Simulation summary

* monoclinic strontium zinc tungstate: r2SCAN+rVV10 B_0 156 GPa
* Sc4NiTe (space group Pnma, #62): r2SCAN+rVV10 B_0 78 GPa
* TiV2O4 (space group Cmmm, #65): r2SCAN+rVV10 B_0 137 GPa
* CuAu-ordered GaAs0.5P0.5: r2SCAN B_0 80 GPa
* Zr3O (space group R32, #155): r2SCAN+rVV10 B_0 143 GPa
* TiNb6Mo3 (space group P21/m, #11): r2SCAN B_0 191 GPa
* ZrSnSe4 (space group Imm2, #44): r2SCAN+rVV10 B_0 29 GPa
* CaAgGe (space group C2/m, #12): r2SCAN B_0 62 GPa
* ThSc2Co (space group Pnma, #62): r2SCAN+rVV10 B_0 72 GPa
* ScPd6Sn (space group Fm-3m, #225): r2SCAN B_0 165 GPa
* Pr2FeRuSi2 (space group P-4m2, #115): r2SCAN B_0 73 GPa
* TaPd2Cu (space group Pmmn): r2SCAN B_0 216 GPa
* CdSb2O4 (space group P42/mbc, #135): r2SCAN B_0 43 GPa
* Mn2Sb2O7 (space group Fd-3m): r2SCAN B_0 174 GPa
* Ba2Ge (space group Pnma, #62): r2SCAN+rVV10 B_0 25 GPa
* G-phase Hf6Co7Al16: r2SCAN+rVV10 B_0 147 GPa